Compound & Space group & System & Method & Result & measured \\
\hline
Rb2Ag2SeTe & P-6m2 & -2% biaxial strain in the (10-10) plane & ωB97X & calculated smallest direct gap 4.737 eV & - \\
Cs$_2$ZnO$_2$ (cesium zinc oxide) & Ibam, no. 72 & - & LDA (VWN) & calculated smallest direct gap 1.888 eV & - \\
Ga$_3$NP$_2$ & I$\bar{4}$m2, no. 119 & uniaxial strain ∥ [001]: -2% & HSE & calculated smallest direct gap 1.239 eV & - \\
PbCd$_2$ZnSe$_4$ (lead cadmium zinc selenide) & Pm, no. 6 & ε$_{biax}$ = +2.4% in the (001) plane & DD-RSH-CAM & calculated smallest direct gap 2.278 eV & - \\
GaAl$_3$As$_4$ (gallium aluminum arsenide) & P$\bar{4}$3m, no. 215 & ε$_{biax}$ = +1.5% in the (001) plane & HSE & calculated smallest direct gap 1.933 eV & unstrained Ga0.25Al0.75As (alloy, F-43m): smallest direct gap = 2.42 eV (300 K, Schottky barrier photoresponse) \\
GaIn$_4$P$_4$Sb & Imm2, no. 44 & - & GW (G0W0 from r²SCAN) & calculated smallest direct gap 0.810 eV & - \\
FHOZn & Pnma, no. 62 & shear strain of +1.5% between the [100] and [010] directions & HSE & calculated smallest direct gap 4.763 eV; energy relative to the unstrained cell 0.219 meV/atom; shear stress 0.489 GPa & - \\
Li2LuAlO4 & I-42m & - & mBJ & calculated smallest direct gap 7.102 eV & - \\
Al2BP3 & P3m1 & at 6 GPa & PBE0 & calculated smallest direct gap 2.984 eV & - \\
Al$_5$AsSb$_4$ & I$\bar{4}$, no. 82 & P = 1.5 GPa & mBJ & calculated smallest direct gap 2.189 eV & - \\
KCuH$_2$ (potassium copper hydride) & C2/m, no. 12 & ε = +3% along [001], all other strain components zero & HSE & calculated smallest direct gap 2.551 eV & - \\
Zn$_3$SnTe$_4$ (zinc tin telluride) & I$\bar{4}$2m, no. 121 & - & HSE & calculated smallest direct gap 1.724 eV & - \\
Mg3CaO4 & Pmmm & - & mBJ & calculated smallest direct gap 6.167 eV & - \\
cubic hafnium oxide & Fm$\bar{3}$m, no. 225 & - & HSE & calculated smallest direct gap 5.413 eV & HfO2 (phase not stated): smallest direct gap = 5.9 eV \\
AsGa$_2$O$_8$Ta & Cmmm, no. 65 & - & DSH+SOC & calculated smallest direct gap 4.164 eV & - \\
Hf$_3$S$_6$Se$_4$Zr$_2$ & P3m1, no. 156 & - & MGGAC & calculated smallest direct gap 1.326 eV & - \\